Crystal & Symmetry & Case & Method & Heat of formation [eV atom⁻¹] \\
\hline
strontium calcium oxide SrCaO$_2$ & R-3m, No. 166 & no spin & r²SCAN & -3.07 \\